Calculated properties

Crystal & System & Theory & Remark & Result \\
\hline
single gas-phase pair of neutral Zn and Ga atoms & different orbitals for different spins, lowest state found & scalar-relativistic r²SCAN & - & net number of unpaired spins (0.25 Å apart) 1; net number of unpaired spins (0.3 Å apart) 1; net number of unpaired spins (0.35 Å apart) 3; net number of unpaired spins (0.4 Å apart) 3; net number of unpaired spins (0.45 Å apart) 1; net number of unpaired spins (0.5 Å apart) 3 \\
single gas-phase pair of neutral Si and La atoms & different orbitals for different spins, lowest state found & scalar-relativistic r²SCAN & spin-contaminated, so the true ground state's may differ & net number of unpaired spins (0.25 Å apart) 3; net number of unpaired spins (0.3 Å apart) 3 \\
single gas-phase pair of neutral Ti and Ga atoms & different orbitals for different spins, lowest state found & scalar-relativistic Hartree-Fock & unlike r2SCAN's & net number of unpaired spins (0.4 Å apart) 3; net number of unpaired spins (0.45 Å apart) 1; net number of unpaired spins (0.6 Å apart) 5; net number of unpaired spins (0.9 Å apart) 5; net number of unpaired spins (1 Å apart) 5; net number of unpaired spins (1.1 Å apart) 5 \\
single gas-phase pair of neutral Sc and Xe atoms & different orbitals for different spins, lowest state found & scalar-relativistic r²SCAN & - & net number of unpaired spins (0.8 Å apart) 1; net number of unpaired spins (0.9 Å apart) 1; net number of unpaired spins (1 Å apart) 3; net number of unpaired spins (1.1 Å apart) 5; net number of unpaired spins (1.2 Å apart) 5; net number of unpaired spins (1.3 Å apart) 3 \\